First-principles data

compound & symmetry & case & theory & remark & result \\
\hline
L12 AgPt₃ & Pm3̄m & substitutional Ni impurity at the Ag site, 1 out of 8 & MGGAC & - & electronic density of states near the Fermi level (within about 0.4 eV) 0.888 states/eV per atom \\
MoTa₃ & Fm3̄m & (110) face, 9.2 Å thick film & DFT-r2SCAN & - & electronic density of states near the Fermi level (within about 0.2 eV) 0.990 states/eV per atom \\
Al₂SrGe₂O₈ & P3̄ & (101̄1) face, 11.9 Å thick film & rigid-ion Morse (force field) & - & surface formation energy 1.44 J/m^2 \\
ordered CdS₀.₂₅Te₀.₇₅ & P4̄m2 & neutral S-on-Te antisite (site 1 of 2), supercell size: 32 atoms, reference: pure elements & DFT-HSE06 & doubtful: it includes the strain energy of another functional's geometry & formation enthalpy -0.24 eV \\
ordered Hf₀.₅Ti₀.₂₅Zr₀.₂₅O₂ & I4̄ & - & DFT-r2SCAN & - & formation energy -3.64 eV atom⁻¹ \\
GaInBP₃ & Imm2 & - & DFT-HSE06 & - & computed largest gap near E_F 1.123 eV; computed ε(lowest unoccupied) − ε(highest occupied) 1.123 eV \\
Hf2GaN & R3m & (11-20) surface, 7.9 Å film & DFT-PBEsol & - & vacuum work function 3.41 eV \\
HfIrCuAl & F-43m & Zr substituting for Hf, 1 in 8 & DFT-HSE06 & - & electronic density of states near the Fermi level (within about 0.4 eV) 0.498 states/eV per atom \\